Calculated properties

We ran a search for hops corrected in HSE06 (with a learned potential, which alone relaxed some or all structures) on scandium monogermanide (Cmcm) (ion: Ge, by: vacancy, directions: 1) and found that its HSE06 migration energy for vacancy-mediated Ge diffusion along the most favorable pathway is 0.60 eV.